DFT results

* TiTa$_{3}$C$_{4}$ (Pm$\bar{3}$m, no. 221): r2SCAN meta-GGA energy of formation -0.79 eV per atom
* Th$_{4}$Ru$_{3}$ (I$\bar{4}$3d, no. 220): r2SCAN meta-GGA energy of formation -0.48 eV per atom
* Al$_{2}$TaSbO$_{8}$ (Imm2, no. 44): r2SCAN+rVV10 energy of formation -2.80 eV per atom
* Zr$_{3}$Ti$_{2}$Si$_{3}$ (Fmm2, no. 42): r2SCAN meta-GGA energy of formation -0.80 eV per atom
* Eu$_{3}$Zn$_{2}$Sb$_{4}$ (C2/m, no. 12): r2SCAN+rVV10 energy of formation -0.89 eV per atom
* B$_{3}$AsP$_{2}$ (Cc, no. 9): r2SCAN meta-GGA energy of formation -0.35 eV per atom
* Ag$_{16}$PbMg$_{7}$Ge$_{8}$Se$_{32}$ (P$\bar{4}$, no. 81): HSEsol energy of formation -0.52 eV per atom
* BiVO$_{5}$ (C2/c, no. 15): r2SCAN+U energy of formation -1.57 eV per atom
* Ru$_{3}$Sb (P6$_{3}$/mmc, no. 194): r2SCAN meta-GGA energy of formation 0.23 eV per atom
* Mg$_{3}$Se$_{2}$S (Immm, no. 71): r2SCAN+rVV10 energy of formation -1.54 eV per atom
* Mg27TeSe26 (F-43m): HSEsol energy of formation -1.39 eV per atom
* Ta$_{3}$WNi$_{2}$N (Fd$\bar{3}$m, no. 227): DFT (PBEsol) energy of formation -0.65 eV per atom
* CsHf$_{12}$N$_{15}$ (P$\bar{6}$2m, no. 189): r2SCAN meta-GGA energy of formation -1.69 eV per atom
* Ag$_{6}$Mo$_{2}$O$_{9}$ (R$\bar{3}$m, no. 166): r2SCAN+U energy of formation -1.00 eV per atom
* Ta$_{5}$Sn$_{2}$C$_{4}$ (P$\bar{3}$m1, no. 164): r2SCAN meta-GGA energy of formation -0.48 eV per atom
* GdCu$_{8}$Mg$_{3}$InSi$_{3}$Te$_{4}$Se$_{12}$ (Pm, no. 6): r2SCAN meta-GGA energy of formation -0.61 eV per atom